Simulation summary

Q: What does SevenNet-l3i5 (machine-learned potential) give for monoclinic Lu₂TaPO₈ (space group Cm)?
A: The formation energy is -2.9 eV per atom.

Task: estimate the GGA-PBEsol result for Be2TaVC2 (space group P-6m2) (+1.5% biaxial strain in the (10-10) plane, other dimensions held).
Answer: density of states within about 0.2 eV of the Fermi level 0.497 states/eV per atom, energy relative to the unstrained cell 6.370 meV/atom and mean in-plane stress, positive in tension 8.549 GPa

Q: What does r²SCAN give for tetragonal RhCuAl₂ (space group P4mm) (+2% biaxial strain in the (001) plane)?
A: The calculated band gap is 0.0 eV.

Q: What does optB88-vdW give for trigonal GeSiCSn (space group P3m1)?
A: The volume is 19 Å³ per atom.

Task: estimate the LDA result for Sr2SnTiO6 (space group I4/m) (remark: doubtful: it includes the strain energy of another functional's geometry).
Answer: energy relative to the P4/mmm structure -22.02 meV/atom

Q: What does rSCAN give for tetragonal MnAu₂ (space group I4/mmm) (+0.8% biaxial strain in the (001) plane)?
A: The net magnetic moment is 1.4 μB per atom.
In the lab, unstrained MnAu2 (I4/mmm) shows a saturation moment per atom of 1.16 μB (in a saturating field, field-induced ferromagnetic state, above 20 kOe).

Q: What does LDA give for hexagonal Ag₄CuAl₅ (space group P6̄m2) (-1.5% uniaxial strain along [0001])?
A: The calculated band gap is 0.0 eV.

Task: estimate the GW (G0W0@PBE) result for orthorhombic B₃PAs₂ (space group Imm2) (+2.4% biaxial strain in the (100) plane, other dimensions held).
Answer: calculated band gap 1.7 eV